Calculated properties

HSE06 gives Cl on O's site next to N on O's site in monoclinic ZrO2 [P21/c] (charge +1, spin 1/2, on the O site with 3 Zr at a mean 2.09 Å and the O site with 3 Zr at a mean 2.09 Å, about C1 symmetry, nucleus: Zr with 6 O at 2.06 to 2.30 Å and 1 N at 2.16 Å, 2.16 Å from the atom with the most spin) (remark: this charge is never the stable one; the isotropic part is numerically unsure by about 3 MHz; the isotropic part lacks core polarization) an isotropic ⁹¹Zr hyperfine coupling a of 12.5 MHz. LDA on PBEsol geometries predicts that Ta72Si18C10 with an amorphous structure (melt-quenched) (remark: a learned potential made the glass) has a density of states at the Fermi level of 0.61 states/(eV atom). PBE0-D3(BJ)//ωB97X-D3(BJ) predicts that the gas-phase silylation reaction ReF6 + Si2H6 → Re(SiH3)F5 + SiH3F (remark: not checked against measurements; strong spin-orbit coupling is left out) has a reaction enthalpy at 298 K of -60.0 kJ/mol. DD-RSH-CAM predicts that Re on Mg's site in MgZn7Se8 [F-43m] (an ordered alloy) has a zero phonon line (electron capture at charge +2) of 2.38 eV, a relaxation energy (electron capture at charge +2) of 0.24 eV, a mean phonon energy (electron capture at charge +2) of 26 meV, a lower bound on the Huang Rhys factor (electron capture at charge +2) of 9.4, a classical barrier to nonradiative capture (electron capture at charge +2) of 4.69 eV and an emission peak if radiative (electron capture at charge +2) of 2.14 eV. RPBE predicts that Ti substituting for Si at the Σ5 (210)[001] symmetric tilt grain boundary in fluorite NiSi2 (one solute atom per 1.30 nm²) (remark: not checked against measurements; the fracture surfaces are metastable; the cut leaves faces that lie above the crystal's plain ones) has a Rice-Wang change in the work of separation per solute atom (negative if embrittling) (solute at its most stable site on either fracture surface) of 0.20 eV. r2SCAN + T-matrix gives a vacancy on Sb's site in zinc-blende GaSb [F-43m] (charge +1) (remark: not checked against measurements; the defect's scattering is probably a little low; a charged defect's resonance can depend on the cell's size; a lower structure may have been missed; this charge state may not be the stable one) a lowest resonant phonon-scattering frequency (sharp or broad, from the scattering phase shifts) of 1.3 THz. r2SCAN+rVV10 predicts that the removal of one surface atom as InO(g) on clean InP(110) surface after uptake of 12.2 O atoms/nm² (1.47 nm² cell) (remark: not checked against measurements; a rebuilt layer, which a real surface needn't reach; an upper bound) has a removal energy (at the easiest site found, with any ligands taken from the surface) of 5.36 eV. r2SCAN with a full core hole gives an O atom (neighbours Zn at 1.94 Å (which has 4 O), In at 2.13 Å (5 O), In at 2.24 Å (5 O), In at 2.24 Å (6 O)) in amorphous indium zinc oxide with an atomic In:Zn ratio of 1:1 (defect-free, quenched sample 6, 1 eV broadening, energy scale calibrated to ZnO's measured peak) (remark: such values missed their lab check; a learned potential made the glass) an onset of the O K-edge absorption (where the cross-section reaches 0.25 Mb) of 531.63 eV, a centroid of the O K-edge absorption (over 528 to 548 eV) of 538.25 eV, a peak energy of the O K-edge absorption (1st of 3 peaks) of 533.4 eV, a peak energy of the O K-edge absorption (2nd of 3 peaks) of 538.1 eV and a peak energy of the O K-edge absorption (3rd of 3 peaks) of 545.6 eV. r2SCAN predicts that a host oxygen atom close to the GeO2/Ge(001) interface (0.8 Å into the Ge from interface 2, total charge +1, reaction: H in a bond of the channel → H on the interface's O) (remark: one path at one site in one model; only H's modes are counted; not checked against measurements) has a zero-point correction to the forward barrier (with hydrogen) of -0.067 eV, a zero-point correction to the forward barrier (with deuterium) of -0.048 eV, a zero-point correction to the reverse barrier (with hydrogen) of -0.200 eV, a zero-point correction to the reverse barrier (with deuterium) of -0.142 eV, a zero-point correction to the reaction energy (with hydrogen) of 0.133 eV and a zero-point correction to the reaction energy (with deuterium) of 0.094 eV. binary-encounter-Bethe (BEB) theory on G0W0 levels//ωB97X-D3(BJ) gives gaseous SiPh(OMe) (name: methoxo(phenyl)silicon) (remark: not checked against measurements) an electron-impact ionization rate coefficient (Maxwellian electrons, kT = 2 eV) of 9.3e-16 m³/s, an electron-impact ionization rate coefficient (Maxwellian electrons, kT = 3 eV) of 6.3e-15 m³/s, an electron-impact ionization rate coefficient (Maxwellian electrons, kT = 5 eV) of 3.5e-14 m³/s and an electron-impact ionization rate coefficient (Maxwellian electrons, kT = 10 eV) of 1.7e-13 m³/s. r2SCAN+rVV10 predicts that wurtzite Zn0.67Mg0.33O doped with Li on 8.33% of cation sites and charge-compensated by vacancies on 4.17% of the O sites (stress-free, one quasi-random Zn28Mg16Li4O46 cell, uniform polarization reversal through the layered hexagonal structure) (remark: this method missed its lab check; real films switch at far lower fields) has an intrinsic coercive field from the path's steepest slope (forward) of 10.0 MV/cm and an intrinsic coercive field from the path's steepest slope (backward) of 8.2 MV/cm. PBEsol on r2SCAN geometries predicts that amorphous As2Se3 with one added Ru atom (mean over cells' lowest sites) (remark: not checked against measurements; a learned potential made the glass; the guest binds to a flaw of the glass in some cells; inside a band) has a transition level above valence band (+4/+2) of -0.26 eV. r2SCAN gives tantalum carbide [Fm-3m, No. 225] (in shear on (111) along [11-2], other stresses relaxed) a strain normal to the plane (at 1.4% shear strain) of 0.0 %, a strain normal to the plane (at 3.5% shear strain) of 0.1 %, a strain normal to the plane (at 7% shear strain) of 0.5 % and a strain normal to the plane (at 10.5% shear strain) of 1.1 %. PBEsol on r2SCAN geometries predicts that rhodium diffusing by the vacancy mechanism in titanium [P6_3/mmc, No. 194] (on Ti's site, paired with a vacancy of Ti) (remark: not checked against measurements) has a solute-vacancy binding energy (positive if they attract) of 0.20 eV. r2SCAN ΔSCF on r2SCAN+rVV10 geometries predicts that a C atom (in C8H13Pt; bonded to 3 C and Pt) of the adsorbed product of the step Pt(MeCp)Me3 → Pt(MeCp)Me2* + Me* on clean Rh(111) surface (coverage 1.01 per nm²) (remark: its lab check passed, but had no case like this; the product may have lower forms; a charge-transfer final state, so the main line may lie higher) has a core-level C 1s binding energy (from the Fermi level, calibrated to one measured line) of 284.04 eV. r2SCAN gives an In atom (with a share of the trapped electrons; neighbours O at 2.15, 2.22, 2.25 and 2.49 Å; nearest metal Zn at 2.61 Å; 2.44 Å from the defect) at an O vacancy holding one H (charge -1; as H on metal; the missing O was bonded to 2 In and 2 Zn; nearest metals Zn at 1.8 Å, In at 2.3 Å, In at 2.4 Å, Zn at 2.7 Å and Zn at 3.6 Å) in amorphous In-Zn oxide (In:Zn = 1:5) (remark: a learned potential made the glass; it may ionize in a larger cell; metals trap two of the electrons, and in HSE06 such forms are almost never as stable as charge +1) a gain of s electrons in the atom's sphere (relative to the same atom without the defect) of 0.19. r2SCAN + Kubo-Greenwood on PBEsol geometries predicts that random substitution of tantalum by molybdenum in tantalum [Im-3m, No. 229] (12.0 per 100 lattice sites, atoms at rest, averaged over directions) (remark: spin-orbit coupling, which is left out, would probably raise it) has a residual resistivity of 7.3 μΩ cm and a residual resistivity per defect concentration of 0.61 μΩ cm per % of sites. DD-RSH-CAM predicts that carbon replacing aluminum in ordered AlSb0.5As0.5 [P-4m2, No. 115] (an ordered alloy) (remark: spin-orbit coupling matters here, and is left out; this method missed its lab check) has a transition level above valence band (+1/0) of 0.86 eV, a transition level below conduction band (+1/0) of 0.56 eV, a transition level above valence band (0/-1) of 1.19 eV and a transition level below conduction band (0/-1) of 0.23 eV. PW6B95-D3(BJ)//ωB97X-D3(BJ) (ωB97X-V for some structures) gives a ligand-exchange intermediate for WO(CH3)2F2(g) + Al(CH3)3(g) → WO(CH3)3F(g) + Al(CH3)2F(g) (singlet, with both the old and the new bonds) (remark: not checked against measurements) an enthalpy at 298 K relative to the separated reactants of -102.6 kJ/mol. r2SCAN on HSE06 geometries gives a complex of manganese replacing gallium and arsenic replacing nitrogen in gallium nitride (charge +1, spin 3/2, about Cs symmetry, nucleus: Mn with 3 N at 1.89 to 1.90 Å and 1 As at 2.28 Å, part of the defect and with the most spin) (remark: not checked against measurements) a quadrupole coupling eQVzz/h of ⁵⁵Mn of -76.1 MHz. HISS gives a Ga dangling bond (backed by three N) with added NH2 near the interface of Al2SiO5 on GaN(0001) (0.8 Å into the GaN from interface 1, the Ga face, (0001), of GaN against Al2SiO5) (remark: one site in one model; a metastable level in HSE06; a lower structure may be missing; the passivant also bonds to other atoms; its depth differs with its charge; the same calculation in HSE06 missed its lab check) a transition level above valence band of GaN (+2/+1) of 1.53 eV and a transition level above valence band of GaN (+1/0) of 0.78 eV. rev-vdW-DF2 + harmonic transition-state theory predicts that outward diffusion of B at the Mo(111) surface (1.9 B atoms/nm², from its most stable site 2.15 to 4.3 Å deep to that up to 2.15 Å deep) (remark: not checked against measurements) has a log10 of the rate constant in s⁻¹ (200 °C) of -2.7, a log10 of the rate constant in s⁻¹ (300 °C) of 0.1 and a log10 of the rate constant in s⁻¹ (400 °C) of 2.0. G0W0@ωB97X-D3(BJ)//ωB97X-D3(BJ) predicts that gaseous Zr(MeCp)Me(OMe) (name: methoxo(methyl)(methylcyclopentadienyl)zirconium) (remark: not checked against measurements) has a binding energy of occupied level 19 (counted from the highest, with levels of like energy grouped) of 21.5 eV, a binding energy of occupied level 20 (counted from the highest, with levels of like energy grouped) of 21.6 eV, a binding energy of occupied level 21 (counted from the highest, with levels of like energy grouped) of 22.5 eV, a binding energy of occupied level 22 (counted from the highest, with levels of like energy grouped) of 23.9 eV, a binding energy of occupied level 23 (counted from the highest, with levels of like energy grouped) of 26.9 eV and a binding energy of occupied level 24 (counted from the highest, with levels of like energy grouped) of 29.6 eV. PBEsol on HSE06 geometries predicts that a complex of yttrium replacing hafnium and tantalum replacing hafnium in ferroelectric orthorhombic hafnium oxide (charge +1, spin 1/2, about C1 symmetry, nucleus: Hf with 7 O at 2.05 to 2.21 Å, 2.15 Å from the atom with the most spin) (remark: the electron may be partly the host's own; the isotropic part lacks core polarization) has an isotropic ¹⁷⁷Hf hyperfine coupling a of -14.9 MHz and an axial ¹⁷⁷Hf hyperfine coupling b (A∥ = a + 2b) of 0.43 MHz.